- (301) BaVO3Cl surface [Pnma]: r2SCAN+rVV10 surface formation energy 0.63 J/m²
- (112) Ni3Cr4O9 surface [C2/c]: r²SCAN surface formation energy 1.58 J/m²
- Li3TlCd6In2Te4Se8 [P-4], (103) surface: r2SCAN+rVV10 surface formation energy 0.48 J/m²
- (10-1) Sb11S18 surface [P1]: r2SCAN+rVV10 surface formation energy 0.25 J/m²
- (21-2) AgSc31Se32S16 surface [P-1]: r²SCAN surface formation energy 0.48 J/m²
- (110) KMoReO7 surface [Cmc21]: r2SCAN+U+rVV10 surface formation energy 0.46 J/m²
- (10-14) chromium dinitride surface [P63/mmc], NM calculation: r²SCAN surface formation energy 2.81 J/m²
- (201) L10 TaIr surface: r²SCAN surface formation energy 2.95 J/m²
- (101) WIr surface [Pmma]: r²SCAN surface formation energy 3.30 J/m²
- La2MgSiO6 [R-3], (11-20) surface: r²SCAN (remark: may be polar) surface formation energy 2.61 J/m²
- (13-3) CsTi3O6 surface [Cm]: r²SCAN surface formation energy 0.54 J/m²
- (010) K4Cu2Te2S surface [P-1]: r²SCAN surface formation energy 0.19 J/m²
- (151) Pt8Al surface [Cmmm]: r²SCAN surface formation energy 1.80 J/m²
- (100) sodium tellurite surface [P21/c]: r2SCAN+rVV10 surface formation energy 0.35 J/m²
- (111) potassium ditungstate surface [Cmce]: r²SCAN surface formation energy 0.41 J/m²
- (100) Tm2InSi2 surface [P4/mbm]: r²SCAN surface formation energy 1.05 J/m²
- (100) TiNi2Cu surface [I4/mmm], NM calculation: r²SCAN surface formation energy 2.55 J/m²
- (100) α-zinc thioaluminate surface: r²SCAN surface formation energy 0.65 J/m²
- (101) Rb2Ge2SiO7 surface [P21]: r2SCAN+rVV10 surface formation energy 0.77 J/m²
- La5Y3O12 [P1], (111) surface: r²SCAN surface formation energy 1.08 J/m²
- (C3AsN3F8)3(C3AsN3IF7) [P1], (100) surface: r2SCAN+rVV10 surface formation energy 0.10 J/m²
- (010) Co3WN4 surface [Pmn21]: r²SCAN surface formation energy 1.03 J/m²
- (10-11) SrWN2 surface [P63/mmc]: r²SCAN surface formation energy 1.16 J/m²
- PtZnGe [F-43m], (211) surface: r2SCAN+rVV10 surface formation energy 1.37 J/m²
- (0001) Li14Pt3Au2B10C10 surface [R-3m]: r2SCAN+D4 surface formation energy 0.17 J/m²
- (011) Ni8Ir18Sn surface [Immm], NM calculation: r²SCAN surface formation energy 2.08 J/m²
- (101) La15TcO16Se4S8 surface [Pmm2]: r²SCAN (remark: perhaps lowered by a distortion) surface formation energy 0.77 J/m²
- (30-31) Cu3Sn surface [P63/mmc]: r2SCAN+rVV10 surface formation energy 1.34 J/m²
- RhSnSb [F-43m], (110) surface: r²SCAN surface formation energy 0.62 J/m²
- (10-10) Ta3NbS6 surface [P6322]: r2SCAN+rVV10 surface formation energy 1.73 J/m²
- (111) K3PtO4 surface [C2/m]: r²SCAN (remark: perhaps lowered by a distortion) surface formation energy 0.24 J/m²
- (10-10) WMoO6 surface [P3]: r²SCAN (remark: may be polar) surface formation energy 1.58 J/m²